Crystal & Space group & Theory & Remark & Adsorption energy of H less that of S by r2SCAN [eV] \\
\hline
half-Heusler TiCoSb & F-43m & r2SCAN & +1.11 eV on another face & 1.55 \\